Calculated properties

With DFT-HSE06, we obtain for the Ta-Fe-Co compound Ta4FeCo (I422) (remark: doubtful: it includes the strain energy of another functional's geometry) a formation energy of 0.14 eV/atom.
With MACE-MPA-0 (machine-learned potential), we obtain for the Co-Al-Ga compound Co6Al7Ga (Pm) a formation energy of -0.48 eV/atom.
With PET-OMat-S (machine-learned potential), we obtain for MnNiCd6 (P4/mmm) a formation energy of 0.11 eV/atom.
With SevenNet-0 (machine-learned potential), we obtain for NiTiGeSi (Pmn21) a formation energy of -0.45 eV/atom.
With DFT-HSE06, we obtain for the Sc-Hf-Co compound Sc2Hf2Co3 (R-3m) (remark: doubtful: it includes the strain energy of another functional's geometry) a formation energy of -0.11 eV/atom.
With DFT-PBEsol, we obtain for calcium lanthanum selenide (CaLaSe2) (P4/mmm) a formation energy of -2.00 eV/atom.
With DFT-HSE06, we obtain for NaGeP (P63mc) a formation energy of -0.32 eV/atom.
Calculations on strontium yttrium antimonide (SrYSb) (I4/mmm) with DFT-r2SCAN yield a formation energy of -1.00 eV/atom.
Calculations on HfTiZr2Co2Si4 (C222) with N12 yield a formation energy of -0.78 eV/atom.
Calculations on RuFe3Y2As2P2 (C2) with mBEEF (remark: doubtful: it includes the strain energy of another functional's geometry) yield a formation energy of -0.81 eV/atom.
Calculations on Bi2Sb4S4Te5 (Cm) with rVV10 yield a formation energy of -0.25 eV/atom.
Calculations on the Rh-Al compound Rh4Al (I4/m) with DFT-PBEsol yield a formation energy of -0.38 eV/atom.
With PET-OMAD-S (machine-learned potential), we obtain for the Y-Sc-Pd-Sn compound YScPd4Sn2 (R-3m) a formation energy of -0.91 eV/atom.
Calculations on the Ru-Pt-Ni-Al compound RuPtNi3Al5 (P4mm) with DFT-r2SCAN yield a formation energy of -0.77 eV/atom.
Calculations on Ge2STe (R3m) with DFT-PBEsol yield a formation energy of -0.17 eV/atom.
Calculations on Mg3SeTe2 (Cc) with BLYP (remark: doubtful: it includes the strain energy of another functional's geometry) yield a formation energy of -1.18 eV/atom.
With SevenNet-l3i5 (machine-learned potential), we obtain for Mg2AgGaS4 (I-42m) a formation energy of -0.97 eV/atom.
Calculations on MgCdZn4S2Se4 (P1) with DFT-r2SCAN yield a formation energy of -0.97 eV/atom.
With r²SCAN+SOC, we obtain for the Sr-Sc-Pt-Ga compound SrScPt2Ga2 (P-3m1) (remark: doubtful: it includes the strain energy of another functional's geometry) a formation energy of -1.04 eV/atom.
With vdW-DF2, we obtain for RuFeScCP (Cmc21) (remark: doubtful: it includes the strain energy of another functional's geometry) a formation energy of -0.51 eV/atom.
Calculations on a nanosheet of Pt3TeS4Se (R3) (thickness 1 layer) with rMS-RPBEl (remark: doubtful: it includes the strain energy of another functional's geometry) yield a formation energy of -0.30 eV/atom.
With DFT-PBEsol, we obtain for La3Cu4Al3In (R3m) a formation energy of -0.31 eV/atom.
With DFT-PBEsol, we obtain for the Au-Ag compound AuAg8 (I4/mmm) a formation energy of -0.02 eV/atom.
Calculations on the Y-Sc-Ga compound YScGa (Pnma) with PET-MAD-S 1.6 (machine-learned potential) yield a formation energy of -0.62 eV/atom.